DFT results

Crystal & Space group & Functional & Compression modulus [GPa] \\
\hline
NaSnBi & P63mc & PET-MAD-S 1.6 (machine-learned potential) & 23 \\
orthorhombic Na₃ClI₂ & No. 44 & PBEsol & 12 \\
SbAsTe3 & C2/m & PET-OMAD-S+D3(BJ) (machine-learned potential) & 51 \\
cubic Ir₇Zn & No. 225 & PET-MAD-S 1.6 (machine-learned potential) & 271 \\